KBC4N4 in I41/a / r2SCAN meta-GGA / magnetic moment per atom 0.00 μ_B/atom
lithium chromium molybdenum oxide (LiCr₂MoO₆) in P1, triclinic / DFT (PBE) / magnetic moment per atom 0.00 μ_B/atom
gadolinium magnesium aluminum telluride (GdMgAlTe₄) in I222, orthorhombic / r2SCAN meta-GGA / magnetic moment per atom 0.00 μ_B/atom
rubidium palladium bromide (Rb₂PdBr₄) in Cmce, orthorhombic / r2SCAN+rVV10 / magnetic moment per atom 0.00 μ_B/atom
niobium gallium nitride (Nb₂GaN) in P6₃/mmc, hexagonal / r2SCAN meta-GGA / magnetic moment per atom 0.00 μ_B/atom
magnesium carbide (Mg₂C₃) in C2/m, monoclinic / r2SCAN meta-GGA / magnetic moment per atom 0.00 μ_B/atom
Hf(CN₂)₂ in C2/c, monoclinic / DFT (PBE) / magnetic moment per atom 0.00 μ_B/atom
Li₇N₂Cl in Cmmm, orthorhombic / r2SCANh / magnetic moment per atom 0.00 μ_B/atom
gadolinium lutetium oxide (GdLuO₃) in R3̄, rhombohedral / r2SCAN meta-GGA / magnetic moment per atom 0.00 μ_B/atom
sodium iron oxide (Na₃Fe₂O₅) in P1, triclinic / r2SCAN meta-GGA / magnetic moment per atom 0.10 μ_B/atom
LiMnFeO4 in Cm / r2SCAN+U / magnetic moment per atom 0.00 μ_B/atom
sodium niobium oxide (NaNbO₃) in R3c, rhombohedral / r2SCANh / magnetic moment per atom 0.00 μ_B/atom
K₄CrSe₂Cl₃ in P6₃/mmc, hexagonal / r2SCAN+rVV10 (remark: the magnetic order is undecided) / magnetic moment per atom 0.30 μ_B/atom
europium yttrium aluminum oxide (EuYAl₂O₆) in Pmn2₁, orthorhombic / r2SCAN meta-GGA / magnetic moment per atom 0.60 μ_B/atom
Co(OH)₂ in C2/m, monoclinic / r2SCAN+U+rVV10 / magnetic moment per atom 0.00 μ_B/atom
lithium zirconium vanadium oxide (Li₂ZrV₂O₅) in C2/m, monoclinic / r2SCAN meta-GGA / magnetic moment per atom 0.00 μ_B/atom
sodium strontium tantalum oxide (NaSr₃TaO₆) in R3̄c, rhombohedral / r2SCANh / magnetic moment per atom 0.00 μ_B/atom
rubidium magnesium bromide (RbMgBr₃) in P4/mbm, tetragonal / r2SCAN meta-GGA / magnetic moment per atom 0.00 μ_B/atom
Co5Pt4H in I-4m2 / r2SCAN meta-GGA / magnetic moment per atom 1.12 μ_B/atom
potassium manganese oxide (KMn₂O₅) in P1̄, triclinic / DFT (PBE) / magnetic moment per atom 0.13 μ_B/atom
LuOI in R3̄m, rhombohedral / r2SCANh / magnetic moment per atom 0.00 μ_B/atom
WReB in Ima2 / r2SCAN meta-GGA / magnetic moment per atom 0.00 μ_B/atom
barium tungsten oxide (Ba₃WO₆) in R3̄, rhombohedral / r2SCAN meta-GGA / magnetic moment per atom 0.00 μ_B/atom
rubidium iron chromium sulfide (Rb₂FeCrS₄) in Fddd, orthorhombic / r2SCAN meta-GGA (remark: the magnetic order is undecided) / magnetic moment per atom 0.00 μ_B/atom
thallium bismuth copper oxide (TlBiCu₂O₄) in Imm2, orthorhombic / r2SCAN+rVV10 / magnetic moment per atom 0.00 μ_B/atom
lithium osmium tungsten oxide (LiOsWO₆) in P4₂nm, tetragonal / r2SCAN+rVV10 / magnetic moment per atom 0.00 μ_B/atom
BaTiO3 in Amm2 / r2SCANh / magnetic moment per atom 0.00 μ_B/atom
AgTe2I in C2 / r2SCAN+rVV10 / magnetic moment per atom 0.00 μ_B/atom
La-Pd-In compound LaPd₂In in P6₃/mmc, hexagonal / DFT (PBE) / magnetic moment per atom 0.00 μ_B/atom
Mg2H(BH4)3 in R32 / r2SCAN meta-GGA / magnetic moment per atom 0.00 μ_B/atom
vanadium iodide (VI₂) in P2/m, monoclinic / r2SCAN+rVV10 / magnetic moment per atom 1.00 μ_B/atom
Mg5Al2Po3Se5 in Cm / r2SCAN+rVV10 / magnetic moment per atom 0.00 μ_B/atom